Simulation summary

HSE06 run on L12 trinickel aluminide, +0.8% uniaxial strain along [111] finished: magnetic moment = 0.3 Bohr magnetons per atom [lab value: unstrained Ni3Al (L12, Pm-3m): saturation moment per atom = 0.0575 μB]
LDA run on NaBaP (sodium barium phosphide) [F-43m, No. 216] finished: average electron effective mass = 0.23 m₀